| Compound | Symmetry | System | Theory | Result |
|---|---|---|---|---|
| PbSbTe3 | P2_1/m, No. 11 | - | LDA | bulk modulus B0 45 GPa |
| ordered Sr0.5Ca0.5N6 | F222, No. 22 | - | GGA-PBEsol | average high-frequency dielectric constant 3.128; long-wavelength index of refraction (isotropic average) 1.768 |
| NiAs-type IrSn | P63/mmc | at 6 GPa | GGA-PBEsol | density of states within about 0.2 eV of the Fermi energy 0.369 states/eV per atom; mean Fermi speed 8.192 10⁵ m/s |
| Ga4AlAs2N3 | P1, No. 1 | - | PET-OMat-S+D3(BJ) (machine-learned potential) | bulk modulus B0 115 GPa |